With r²SCAN+rVV10, we obtain for hexagonal WS2 [P63/mmc, no. 194] (2H polytype, in shear on (0001) along [2-1-10], other stresses relaxed) a stored elastic energy under 8.8% shear deformation of 4.8 meV per atom and a stored elastic energy under 10.5% shear deformation of 6.0 meV per atom.
Calculations on hexagonal Co [P63/mmc, no. 194] (in tension along [10-10], other stresses relaxed) with GGA-PBEsol yield a deformation energy ΔE at 1% strain in tension of 1.0 meV per atom, a deformation energy ΔE at 2.5% strain in tension of 6.2 meV per atom, a deformation energy ΔE at 5% strain in tension of 23.3 meV per atom, a deformation energy ΔE at 7.5% strain in tension of 49.6 meV per atom and a deformation energy ΔE at 10% strain in tension of 83.1 meV per atom.
With r²SCAN, we obtain for orthorhombic Al3Ni [Pnma, no. 62] (cementite-type structure, axes c < a < b, in tension along [010], other stresses relaxed) (remark: past the first instability in r2SCAN) a deformation energy ΔE at 12.5% strain in tension of 87.5 meV per atom, a deformation energy ΔE at 13.5% strain in tension of 99.0 meV per atom, a deformation energy ΔE at 15% strain in tension of 116.1 meV per atom and a deformation energy ΔE at 17.5% strain in tension of 138.4 meV per atom.
With r²SCAN, we obtain for SiC [P63mc] (wurtzite structure, in shear on (0001) along [1-100], other stresses relaxed) a stored elastic energy under 1.4% shear deformation of 1.0 meV per atom, a stored elastic energy under 3.5% shear deformation of 6.5 meV per atom, a stored elastic energy under 7% shear deformation of 26.0 meV per atom, a stored elastic energy under 10.5% shear deformation of 57.9 meV per atom, a stored elastic energy under 14% shear deformation of 101.6 meV per atom and a stored elastic energy under 17.5% shear deformation of 156.1 meV per atom.
With r²SCAN, we obtain for InAs [F-43m] (in uniaxial strain normal to (110), lateral lattice held) a deformation energy ΔE at 1.2% strain in tension of 1.3 meV per atom, a deformation energy ΔE at 3% strain in tension of 7.8 meV per atom, a deformation energy ΔE at 6% strain in tension of 29.6 meV per atom, a deformation energy ΔE at 9% strain in tension of 63.1 meV per atom, a deformation energy ΔE at 12% strain in tension of 105.8 meV per atom and a deformation energy ΔE at 15% strain in tension of 155.8 meV per atom.
Calculations on a periodically ordered alloy containing 1 Te_Ru per 16 Ru lattice sites in Ru [P63/mmc, no. 194] (neutral Ru15Te cell of symmetry P-6m2, in tension along [0001], other stresses relaxed) with r²SCAN (remark: run without spin, though a magnetic state lies lower at the highest stress) yield a deformation energy ΔE at 1% strain in tension of 2.0 meV per atom, a deformation energy ΔE at 2.5% strain in tension of 12.3 meV per atom, a deformation energy ΔE at 5% strain in tension of 46.5 meV per atom, a deformation energy ΔE at 7.5% strain in tension of 98.1 meV per atom, a deformation energy ΔE at 8.8% strain in tension of 128.7 meV per atom and a deformation energy ΔE at 10% strain in tension of 161.7 meV per atom.
Calculations on a periodically ordered alloy containing 1 Re_W per 16 W lattice sites in W [Im-3m, no. 229] (neutral W15Re cell of symmetry Pm-3m, in tension along [100], other stresses relaxed) with r²SCAN yield a deformation energy ΔE at 1% strain in tension of 2.0 meV per atom, a deformation energy ΔE at 2.5% strain in tension of 12.2 meV per atom, a deformation energy ΔE at 5% strain in tension of 46.6 meV per atom, a deformation energy ΔE at 7.5% strain in tension of 98.9 meV per atom, a deformation energy ΔE at 10% strain in tension of 163.2 meV per atom and a deformation energy ΔE at 12.5% strain in tension of 233.1 meV per atom.
With r²SCAN, we obtain for tetragonal MgF2 [P42/mnm, no. 136] (rutile-type structure, in shear on (001) along [010], other stresses relaxed) a stored elastic energy under 1.4% shear deformation of 0.4 meV per atom, a stored elastic energy under 3.5% shear deformation of 2.4 meV per atom, a stored elastic energy under 7% shear deformation of 9.6 meV per atom, a stored elastic energy under 10.5% shear deformation of 21.6 meV per atom, a stored elastic energy under 14% shear deformation of 38.4 meV per atom and a stored elastic energy under 17.5% shear deformation of 59.9 meV per atom.
With r²SCAN, we obtain for hexagonal Ti5Si3 [P63/mcm, no. 193] (Mn5Si3-type structure, in tension along [0001], other stresses relaxed) (remark: run without spin, though a magnetic state lies lower at the highest stress) a deformation energy ΔE at 1% strain in tension of 1.3 meV per atom, a deformation energy ΔE at 2.5% strain in tension of 7.7 meV per atom, a deformation energy ΔE at 5% strain in tension of 29.1 meV per atom and a deformation energy ΔE at 7.5% strain in tension of 61.7 meV per atom.
Calculations on a periodically ordered alloy containing 1 Ge_Ga per 8 Ga lattice sites in GaN [P63mc, no. 186] (wurtzite structure, neutral Ga7GeN8 cell of symmetry P3m1, in tension along [0001], other stresses relaxed) with r²SCAN (remark: run without spin, though a magnetic state lies lower at the highest stress) yield a deformation energy ΔE at 1% strain in tension of 1.0 meV per atom, a deformation energy ΔE at 2.5% strain in tension of 6.3 meV per atom, a deformation energy ΔE at 5% strain in tension of 25.0 meV per atom, a deformation energy ΔE at 7.5% strain in tension of 54.7 meV per atom, a deformation energy ΔE at 10% strain in tension of 93.5 meV per atom and a deformation energy ΔE at 11.2% strain in tension of 115.4 meV per atom.
Calculations on cubic CuI [F-43m, no. 216] (in shear on (111) along [-1-12], other stresses relaxed) with r²SCAN yield a stored elastic energy under 21% shear deformation of 51.0 meV per atom, a stored elastic energy under 24.5% shear deformation of 70.8 meV per atom, a stored elastic energy under 28% shear deformation of 93.5 meV per atom, a stored elastic energy under 29.8% shear deformation of 105.7 meV per atom and a stored elastic energy under 31.5% shear deformation of 118.1 meV per atom.
Calculations on cubic AlAs [F-43m, no. 216] (in compression along [100], other stresses relaxed) with r²SCAN yield a deformation energy (24% compressive strain) of 242.0 meV per atom, a deformation energy (26% compressive strain) of 276.6 meV per atom, a deformation energy (28% compressive strain) of 312.1 meV per atom and a deformation energy (30% compressive strain) of 348.7 meV per atom.
With r²SCAN+rVV10, we obtain for hexagonal MoS2 [P63/mmc, no. 194] (2H polytype, in shear on (0001) along [2-1-10], other stresses relaxed) a stored elastic energy under 8.8% shear deformation of 4.6 meV per atom and a stored elastic energy under 10.5% shear deformation of 5.7 meV per atom.